PtRu<sub>3</sub> [Pmm2], -0.8% axial strain in the [010] direction by DFT (PBE) → density of states within about 0.2 eV of the Fermi energy 1.065 states/eV per atom, mean carrier speed at the Fermi energy 3.859 10⁵ m/s
Nb3Mo3CoAg [R3] by WC → density of states within about 0.2 eV of the Fermi energy 1.162 states/eV per atom, spin polarization near E<sub>F</sub> 10.20 %, largest atomic spin magnetic moment 0.921 Bohr magnetons
Ge2SiC [R3m] by DFT (LDA) → density of states within about 0.2 eV of the Fermi energy 0.141 states/eV per atom, mean carrier speed at the Fermi energy 4.048 10⁵ m/s
Fe<sub>2</sub>PBr [R-3m], external pressure of 9 GPa by DFT (LDA) (remark: doubtful) → density of states within about 0.2 eV of the Fermi energy 0.585 states/eV per atom, spin polarization near E<sub>F</sub> -43.72 %
Sn<sub>3</sub>Ge<sub>2</sub> [P4/mbm] by TPSS (remark: doubtful) → density of states within about 0.2 eV of the Fermi energy 0.522 states/eV per atom
ScTaNb2Mn2 [Imm2], -3% biaxial strain in the (001) plane by DFT (r2SCAN) → density of states within about 0.2 eV of the Fermi energy 0.619 states/eV per atom
HfTiN2 [P4/mmm] by DFT (PBEsol) → density of states within about 0.2 eV of the Fermi energy 0.393 states/eV per atom, mean carrier speed at the Fermi energy 7.633 10⁵ m/s
NaS [Pm-3m] by DFT (LDA) → density of states within about 0.2 eV of the Fermi energy 0.804 states/eV per atom, mean carrier speed at the Fermi energy 5.495 10⁵ m/s, relative energy E<sub>rel</sub> (reference: P-62m structure) 328.5 meV per atom
TaNbN<sub>2</sub> [P-6m2] by DFT (r2SCAN) → density of states within about 0.2 eV of the Fermi energy 0.044 states/eV per atom
MnSb [P6<sub>3</sub>/mmc] by DFT (PBEsol) → density of states within about 0.2 eV of the Fermi energy 0.755 states/eV per atom, mean carrier speed at the Fermi energy 3.039 10⁵ m/s, spin polarization near E<sub>F</sub> -25.74 %, largest atomic spin magnetic moment 2.876 Bohr magnetons; vs observed: ordered moment = 3.3 μB (NiAs type, powder, for Mn, 293 K, magnetic form factor extrapolated to zero scattering vector, neutron diffraction)
SnNi<sub>4</sub>Hf [F-43m], biaxially strained by +2% in the (001) plane by LAK → density of states within about 0.2 eV of the Fermi energy 0.779 states/eV per atom
hcp Li [P63/mmc], +3.6% biaxial strain in the (11-20) plane by optB88-vdW → density of states within about 0.2 eV of the Fermi energy 0.487 states/eV per atom, mean carrier speed at the Fermi energy 8.085 10⁵ m/s, ΔE vs. the undeformed cell 4.460 meV per atom, avg. in-plane stress (+ = tension) 0.995 GPa
Pb2BiTaO6 [P4/mmm] by DFT (PBEsol) → density of states within about 0.2 eV of the Fermi energy 0.177 states/eV per atom
CrTaN<sub>2</sub> [P4/mmm], biaxially strained by +4.5% in the (001) plane by DFT (LDA) → density of states within about 0.2 eV of the Fermi energy 0.486 states/eV per atom, mean carrier speed at the Fermi energy 5.808 10⁵ m/s, spin polarization near E<sub>F</sub> 7.39 %, largest atomic spin magnetic moment 2.382 Bohr magnetons
AlB<sub>3</sub>N<sub>2</sub>P<sub>2</sub> [P3m1], biaxially strained by +1.2% in the (0001) plane by GFN1-xTB (tight binding) → density of states within about 0.2 eV of the Fermi energy 0.171 states/eV per atom, ΔE vs. the undeformed cell 5.916 meV per atom, avg. in-plane stress (+ = tension) 6.858 GPa
ZnHf<sub>2</sub> [I4/mmm] by WC → density of states within about 0.2 eV of the Fermi energy 0.747 states/eV per atom, mean carrier speed at the Fermi energy 3.877 10⁵ m/s